Simulation summary

RbGaP4O12 [C2/m]
functional: r2SCAN+SOC
spin splitting ΔE_VB: 0.00 meV
VB spin-splitting coefficient α: 0.00 eV Å
conduction-band spin splitting: 0.00 meV
CB spin-splitting coefficient α: 0.00 eV Å

trigonal Au3RbS2 [P-3m1, no. 164]
functional: r2SCAN+SOC
spin splitting ΔE_VB: 0.00 meV
VB spin-splitting coefficient α: 0.00 eV Å
conduction-band spin splitting: 0.00 meV
CB spin-splitting coefficient α: 0.00 eV Å

Rb2LiCaCl5 [Cmc21]
functional: r2SCAN+SOC
spin splitting ΔE_VB: 0.00 meV
conduction-band spin splitting: 0.00 meV

trigonal Br9CaRb3Sn2 [P-3m1, no. 164]
functional: r2SCAN+SOC
spin splitting ΔE_VB: 0.00 meV
VB spin-splitting coefficient α: 0.00 eV Å
CB split-off energy: 0.42 eV
conduction-band spin splitting: 0.00 meV
CB spin-splitting coefficient α: 0.00 eV Å

BaMgBiI [R-3m]
functional: r2SCAN+SOC
spin splitting ΔE_VB: 0.00 meV
VB spin-splitting coefficient α: 0.00 eV Å
conduction-band spin splitting: 0.00 meV
CB spin-splitting coefficient α: 0.00 eV Å

triclinic C4H11N9O8 [P-1, no. 2]
functional: r2SCAN+SOC
spin splitting ΔE_VB: 0.00 meV
VB spin-splitting coefficient α: 0.00 eV Å
conduction-band spin splitting: 0.00 meV
CB spin-splitting coefficient α: 0.00 eV Å

BiMgO(PO4) [P21/c]
functional: r2SCAN+SOC
spin splitting ΔE_VB: 0.00 meV
VB spin-splitting coefficient α: 0.00 eV Å
conduction-band spin splitting: 0.00 meV
CB spin-splitting coefficient α: 0.00 eV Å

orthorhombic Au2BiPRb4 [Amm2, no. 38]
functional: r2SCAN+SOC
spin splitting ΔE_VB: 10 meV
VB spin-splitting coefficient α: 0.13 eV Å
conduction-band spin splitting: 18 meV
CB spin-splitting coefficient α: 0.46 eV Å

cubic Cd2F6SZn2 [Fd-3m, no. 227]
functional: r2SCAN+SOC
spin splitting ΔE_VB: 0.00 meV
VB spin-splitting coefficient α: 0.00 eV Å
conduction-band spin splitting: 0.00 meV
CB spin-splitting coefficient α: 0.00 eV Å

monoclinic C4H4CdN6S4 [C2/c, no. 15]
functional: r2SCAN+SOC
spin splitting ΔE_VB: 0.00 meV
VB spin-splitting coefficient α: 0.00 eV Å
conduction-band spin splitting: 0.00 meV
CB spin-splitting coefficient α: 0.00 eV Å

cubic InLiNbRh [F-43m, no. 216]
functional: r2SCAN+SOC
spin splitting ΔE_VB: 30 meV
conduction-band spin splitting: 0.00 meV
CB spin-splitting coefficient α: 0.07 eV Å

triclinic C29H29NO8S2 [P1, no. 1]
functional: r2SCAN+SOC
spin splitting ΔE_VB: 0.00 meV
conduction-band spin splitting: 0.00 meV

trigonal Br6GeScTl [P312, no. 149]
functional: r2SCAN+SOC
spin splitting ΔE_VB: 42 meV
VB spin-splitting coefficient α: 0.28 eV Å
conduction-band spin splitting: 49 meV

orthorhombic Ba5GeSb2 [Pnma, no. 62]
functional: r2SCAN+SOC
spin splitting ΔE_VB: 0.00 meV
VB spin-splitting coefficient α: 0.00 eV Å
conduction-band spin splitting: 0.00 meV
CB spin-splitting coefficient α: 0.00 eV Å

Ca4H5Si3B5O20 [P1]
functional: r2SCAN+SOC
spin splitting ΔE_VB: 0.00 meV
conduction-band spin splitting: 0.00 meV

hexagonal AsCa3P2 [P-62m, no. 189]
functional: r2SCAN+SOC
spin splitting ΔE_VB: 0.00 meV
conduction-band spin splitting: 0.00 meV

monoclinic KMgCl3·6H2O [C2/c, no. 15]
functional: r2SCAN+SOC
spin splitting ΔE_VB: 0.00 meV
VB spin-splitting coefficient α: 0.00 eV Å
conduction-band spin splitting: 0.00 meV
CB spin-splitting coefficient α: 0.00 eV Å

monoclinic Ba2Br8Ce [C2/m, no. 12]
functional: r2SCAN+SOC
spin splitting ΔE_VB: 0.00 meV
VB spin-splitting coefficient α: 0.00 eV Å
conduction-band spin splitting: 0.00 meV
CB spin-splitting coefficient α: 0.00 eV Å

orthorhombic At3BrRb4 [Cmmm, no. 65]
functional: r2SCAN+SOC
spin splitting ΔE_VB: 0.00 meV
VB spin-splitting coefficient α: 0.00 eV Å
conduction-band spin splitting: 0.00 meV
CB spin-splitting coefficient α: 0.00 eV Å

monoclinic CaAl2O4 (calcium monoaluminate) [P21, no. 4]
functional: r2SCAN+SOC
spin splitting ΔE_VB: 0.00 meV
conduction-band spin splitting: 0.00 meV

orthorhombic AgCl4CsCu2 [I222, no. 23]
functional: r2SCAN+SOC
spin splitting ΔE_VB: 2 meV
conduction-band spin splitting: 0.00 meV

C4H4O2 [P21]
functional: r2SCAN+SOC
spin splitting ΔE_VB: 0.00 meV
conduction-band spin splitting: 0.00 meV

monoclinic Cs3O6Rb2Re [C2/m, no. 12]
functional: r2SCAN+SOC
spin splitting ΔE_VB: 0.00 meV
VB spin-splitting coefficient α: 0.00 eV Å
conduction-band spin splitting: 0.00 meV
CB spin-splitting coefficient α: 0.00 eV Å

orthorhombic Cl5K2LiSr [Cmc21, no. 36]
functional: r2SCAN+SOC
spin splitting ΔE_VB: 0.00 meV
conduction-band spin splitting: 0.00 meV